First-principles data

According to r²SCAN, TaO(AsO4) [Pnma] has a C11 of 225 GPa, a C12 of 77.4 GPa, a C13 of 85.7 GPa, a C22 of 216 GPa, a C23 of 87.0 GPa and a C33 of 167 GPa.